First-principles data

- Th2Pt3Al5 [Cmc21]: r2SCAN density 10.29 g/cm³, energy above competing phases 50 meV/atom, cohesive energy 5.72 eV/atom, states at Fermi level 0.35 per eV per atom
- tetragonal Hg1 Re1 Ti2 [P4/mmm]: r²SCAN+rVV10 density 12.13 g/cm³, energy above competing phases -13 meV/atom, cohesive energy 4.98 eV/atom, states at Fermi level 0.67 per eV per atom
- Na4WO5 [P-1]: r2SCAN density 4.98 g/cm³, energy above competing phases -131 meV/atom, cohesive energy 4.82 eV/atom
- BZT (Ba₃ZnTa₂O₉): r2SCAN density 7.91 g/cm³, energy above competing phases -46 meV/atom, cohesive energy 6.35 eV/atom [experiment: density 7.944 g/cm³ (hexagonal perovskite, ceramic, X-ray density)]
- trigonal Cu2 In3 [P3̄m1]: r2SCAN density 8.13 g/cm³, energy above competing phases 85 meV/atom, cohesive energy 2.98 eV/atom, states at Fermi level 0.35 per eV per atom
- L11 NiCu [R-3m]: PBEsol density 9.44 g/cm³, energy above competing phases 11 meV/atom, states at Fermi level 0.78 per eV per atom
- cubic O12 Sr3 Ta4 [Im3̄m]: r2SCAN density 7.67 g/cm³, energy above competing phases 26 meV/atom, cohesive energy 6.98 eV/atom, states at Fermi level 0.18 per eV per atom
- hexagonal Au1 Si1 Y1 [P6̄2m]: r2SCAN density 8.86 g/cm³, energy above competing phases 68 meV/atom, cohesive energy 4.91 eV/atom, states at Fermi level 0.16 per eV per atom
- Nb2B [I4/m]: r2SCAN density 7.94 g/cm³, energy above competing phases 68 meV/atom, cohesive energy 6.85 eV/atom, states at Fermi level 0.57 per eV per atom
- orthorhombic Nb1 Si1 Zr1 [Pnma]: r2SCAN density 6.50 g/cm³, energy above competing phases -51 meV/atom, cohesive energy 6.41 eV/atom, states at Fermi level 0.56 per eV per atom
- trigonal As2 O6 Pb1 [P3̄1m]: r2SCAN density 6.57 g/cm³, energy above competing phases -67 meV/atom, cohesive energy 4.24 eV/atom [experiment: density 6.42 g/cm³ (288 K)]
- orthorhombic Ba1 Cd1 S2 [Pnma]: r2SCAN density 4.77 g/cm³, energy above competing phases 17 meV/atom, cohesive energy 3.87 eV/atom
- tetragonal Ga2 Na1 Sn2 [I4/mmm]: r²SCAN+rVV10 density 5.13 g/cm³, energy above competing phases 106 meV/atom, cohesive energy 2.89 eV/atom, states at Fermi level 0.23 per eV per atom
- monoclinic Lu1 O4 Y1 [Cm]: r2SCAN density 7.22 g/cm³, energy above competing phases 15 meV/atom, cohesive energy 6.48 eV/atom
- BaCaMgP2 [Cmc21]: r²SCAN+rVV10 density 3.44 g/cm³, energy above competing phases 75 meV/atom, cohesive energy 3.88 eV/atom
- cubic Ba1 F6 K1 Li1 Zn1 [F4̄3m]: r2SCAN density 4.63 g/cm³, energy above competing phases -1 meV/atom, cohesive energy 4.44 eV/atom
- orthorhombic Cu1 F4 K2 [Cmce]: r²SCAN+U density 3.34 g/cm³, energy above competing phases -7 meV/atom [experiment: Cu1 F4 K2 (I4/mmm): density 3.29 g/cm³]
- tetragonal Ge1 Hg2 P4 Sn1 [I4̄]: r2SCAN density 6.23 g/cm³, energy above competing phases 23 meV/atom, cohesive energy 2.71 eV/atom
- rhombohedral Hg1 Mg1 Te2 [R3m]: r2SCAN density 5.77 g/cm³, energy above competing phases 11 meV/atom, cohesive energy 2.30 eV/atom
- rhombohedral C2 Ta1 Zr1 [R3̄m]: PBEsol density 10.47 g/cm³, energy above competing phases -18 meV/atom, states at Fermi level 0.28 per eV per atom
- tetragonal Hf4 N5 [I4/m]: r2SCAN density 11.53 g/cm³, energy above competing phases 32 meV/atom, cohesive energy 7.34 eV/atom, states at Fermi level 0.16 per eV per atom
- orthorhombic Ag₂SO₄: r2SCAN density 5.40 g/cm³, energy above competing phases -38 meV/atom, cohesive energy 3.85 eV/atom [experiment: density 5450 kg/m³ (302 K)]
- monoclinic Au2 Hg1 S3 Sn1 Te1 [Cm]: r²SCAN+rVV10 density 7.49 g/cm³, energy above competing phases 158 meV/atom, cohesive energy 3.06 eV/atom
- monoclinic Al8 O14 Si1 [Cm]: r2SCAN density 3.53 g/cm³, energy above competing phases 64 meV/atom, cohesive energy 6.39 eV/atom
- Ba2ZnSb2 [Ibam]: r2SCAN density 5.36 g/cm³, energy above competing phases -64 meV/atom, cohesive energy 3.21 eV/atom
- triclinic Ga2 O7 Si2 [P1̄]: r2SCAN density 4.22 g/cm³, energy above competing phases 32 meV/atom, cohesive energy 5.74 eV/atom
- CaGe2O5 [P-1]: r2SCAN density 4.85 g/cm³, energy above competing phases -11 meV/atom, cohesive energy 5.29 eV/atom [experiment: CaGe2O5 (phase not stated): density 4.86 g/cm³]
- hexagonal Bi2 Ir1 Mg6 [P6̄2m]: r2SCAN density 6.11 g/cm³, energy above competing phases 44 meV/atom, cohesive energy 2.73 eV/atom, states at Fermi level 0.49 per eV per atom
- orthorhombic Cr1 La1 O3 [Pnma]: r²SCAN+U density 6.73 g/cm³, energy above competing phases -127 meV/atom [experiment: density 6.7 g/cm³]
- orthorhombic B4 Fe2 Nb1 [Immm]: r2SCAN density 6.77 g/cm³, energy above competing phases 33 meV/atom, cohesive energy 6.24 eV/atom, states at Fermi level 0.32 per eV per atom
- monoclinic Ag1 Na1 Pd1 Se2 [C2/m]: r2SCAN density 5.55 g/cm³, energy above competing phases 29 meV/atom, cohesive energy 3.20 eV/atom
- orthorhombic As1 S1 Y1 [Pnma]: r²SCAN+rVV10 density 5.27 g/cm³, energy above competing phases -81 meV/atom, cohesive energy 5.33 eV/atom, states at Fermi level 0.01 per eV per atom